Compound  Symmetry  Theory  Remark  Result
BCo<sub>2</sub>Fe  Pnma  r²SCAN  -  maximum on-site magnetic moment 2.80 μB; magnetisation μ<sub>0M</sub> 1.71 T; abs(P(E<sub>F</sub>)) 54 %; energy gain of the FM state over the most stable alternative spin configuration 166 meV per magnetic atom
Ba<sub>4</sub>CaFe<sub>6</sub>LaO<sub>16</sub>  P1  r²SCAN+U  the magnetic order is undecided  maximum on-site magnetic moment 3.85 μB; magnetisation μ<sub>0M</sub> 0.00 T; abs(P(E<sub>F</sub>)) 6 %; energy gain of the FM state over the most stable alternative spin configuration -155 meV per magnetic atom
AlBa<sub>16</sub>GdO<sub>40</sub>Sc<sub>14</sub>  Pm  r²SCAN  the magnetic order is undecided  maximum on-site magnetic moment 6.78 μB; magnetisation μ<sub>0M</sub> 0.07 T; energy gain of the FM state over the most stable alternative spin configuration 0.0 meV per magnetic atom
CaNdNiO<sub>6</sub>Ta  P-1  r²SCAN+U  4f moments left out  maximum on-site magnetic moment 1.71 μB; magnetisation μ<sub>0M</sub> 0.00 T; energy gain of the FM state over the most stable alternative spin configuration -6 meV per magnetic atom
O<sub>8</sub>V<sub>3</sub>Zn<sub>2</sub>  R-3m  r²SCAN+U  -  maximum on-site magnetic moment 0.83 μB; magnetisation μ<sub>0M</sub> 0.00 T; energy gain of the FM state over the most stable alternative spin configuration -1 meV per magnetic atom
MgMnGeO4  Pnma  r²SCAN+U  -  maximum on-site magnetic moment 4.24 μB; magnetisation μ<sub>0M</sub> 0.00 T; energy gain of the FM state over the most stable alternative spin configuration -15 meV per magnetic atom
Co3(BO3)2  Pnnm  r²SCAN  -  maximum on-site magnetic moment 2.56 μB; magnetisation μ<sub>0M</sub> 0.00 T; energy gain of the FM state over the most stable alternative spin configuration -12.6 meV per magnetic atom
LiMnPt<sub>2</sub>  I4/mmm  r²SCAN  -  maximum on-site magnetic moment 4.01 μB; magnetisation μ<sub>0M</sub> 0.00 T; abs(P(E<sub>F</sub>)) 0.00 %; energy gain of the FM state over the most stable alternative spin configuration -128 meV per magnetic atom
LiNiN  Pmc21  r²SCAN  -  maximum on-site magnetic moment 0.83 μB; magnetisation μ<sub>0M</sub> 0.00 T; energy gain of the FM state over the most stable alternative spin configuration -93 meV per magnetic atom
NaSr3Mn4O12  P-3m1  r²SCAN  -  maximum on-site magnetic moment 2.30 μB; magnetisation μ<sub>0M</sub> 0.00 T; abs(P(E<sub>F</sub>)) 0.00 %; energy gain of the FM state over the most stable alternative spin configuration -92 meV per magnetic atom
Nb<sub>7</sub>O<sub>18</sub>Rb<sub>2</sub>  P-3m1  r²SCAN  -  maximum on-site magnetic moment 0.17 μB; magnetisation μ<sub>0M</sub> 0.00 T; abs(P(E<sub>F</sub>)) 0.00 %; energy gain of the FM state over the most stable alternative spin configuration -8.5 meV per magnetic atom
Al<sub>3</sub>O<sub>8</sub>V<sub>3</sub>  R3m  r²SCAN  -  maximum on-site magnetic moment 1.95 μB; magnetisation μ<sub>0M</sub> 0.00 T; energy gain of the FM state over the most stable alternative spin configuration -199 meV per magnetic atom
O<sub>4</sub>PdRu  P2/m  r²SCAN  -  maximum on-site magnetic moment 0.87 μB; magnetisation μ<sub>0M</sub> 0.00 T; abs(P(E<sub>F</sub>)) 0.00 %; energy gain of the FM state over the most stable alternative spin configuration -66 meV per magnetic atom
Nb<sub>12</sub>Se<sub>25</sub>Ti  Pm  r²SCAN+rVV10  the magnetic order is undecided  maximum on-site magnetic moment 0.67 μB; magnetisation μ<sub>0M</sub> 0.08 T; abs(P(E<sub>F</sub>)) 13 %; energy gain of the FM state over the most stable alternative spin configuration -1 meV per magnetic atom
BaGd<sub>2</sub>I<sub>4</sub>KNO  C2/m  r²SCAN+rVV10  -  maximum on-site magnetic moment 6.83 μB; magnetisation μ<sub>0M</sub> 0.00 T; energy gain of the FM state over the most stable alternative spin configuration -9 meV per magnetic atom
KLi<sub>2</sub>O<sub>24</sub>Si<sub>8</sub>Ti<sub>4</sub>  P-1  r²SCAN  the magnetic order is undecided  maximum on-site magnetic moment 0.53 μB; magnetisation μ<sub>0M</sub> 0.07 T; abs(P(E<sub>F</sub>)) 100 %; energy gain of the FM state over the most stable alternative spin configuration 0.0 meV per magnetic atom
Co<sub>2</sub>IrPt<sub>2</sub>  R-3m  r²SCAN  -  maximum on-site magnetic moment 2.08 μB; magnetisation μ<sub>0M</sub> 0.00 T; abs(P(E<sub>F</sub>)) 0.00 %; energy gain of the FM state over the most stable alternative spin configuration -18 meV per magnetic atom
Ag<sub>2</sub>Cl<sub>8</sub>MnNa<sub>4</sub>  I4/mmm  r²SCAN+rVV10  -  maximum on-site magnetic moment 4.46 μB; magnetisation μ<sub>0M</sub> 0.00 T; energy gain of the FM state over the most stable alternative spin configuration -1 meV per magnetic atom
MgZn2-type Ni<sub>3</sub>SiW<sub>2</sub>  -  r²SCAN  the magnetic order is undecided  maximum on-site magnetic moment 0.46 μB; magnetisation μ<sub>0M</sub> 0.25 T; abs(P(E<sub>F</sub>)) 14 %; energy gain of the FM state over the most stable alternative spin configuration 0.0 meV per magnetic atom
InTa4Te8  R3m  r²SCAN  the magnetic order is undecided  maximum on-site magnetic moment 0.28 μB; magnetisation μ<sub>0M</sub> 0.03 T
AgGa<sub>7</sub>Gd<sub>8</sub>O<sub>24</sub>  P-1  r²SCAN  the magnetic order is undecided  maximum on-site magnetic moment 6.87 μB; magnetisation μ<sub>0M</sub> 0.00 T; energy gain of the FM state over the most stable alternative spin configuration -2 meV per magnetic atom
Ba<sub>9</sub>Ge<sub>9</sub>MnSn<sub>8</sub>  R3m  r²SCAN  the magnetic order is undecided  maximum on-site magnetic moment 4.10 μB; magnetisation μ<sub>0M</sub> 0.07 T; energy gain of the FM state over the most stable alternative spin configuration -6 meV per magnetic atom
CoNiPt2  I4/mmm  r²SCAN  -  maximum on-site magnetic moment 2.20 μB; magnetisation μ<sub>0M</sub> 0.83 T; abs(P(E<sub>F</sub>)) 65 %; energy gain of the FM state over the most stable alternative spin configuration 46 meV per magnetic atom
CuNi<sub>2</sub>O<sub>8</sub>P<sub>2</sub>  P2<sub>1</sub>/c  r²SCAN+U+rVV10  -  maximum on-site magnetic moment 1.71 μB; magnetisation μ<sub>0M</sub> 0.25 T; energy gain of the FM state over the most stable alternative spin configuration -17 meV per magnetic atom